Calculated properties

gaseous HfI(NMe2) (name: (dimethylamido)iodohafnium) was studied in binary-encounter-Bethe (BEB) theory on Hartree-Fock orbitals with an ωB97M-V threshold (remark: not checked against measurements), where its electron collisional ionisation rate coefficient in a Maxwellian plasma with kT_e = 2 eV equals 1.9e-15 m³/s and its electron collisional ionisation rate coefficient in a Maxwellian plasma with kT_e = 3 eV equals 9.6e-15 m³/s.